DFT results

BaTiPoO6 [P-31c] by r2SCAN → volume 16.0 Å³ per atom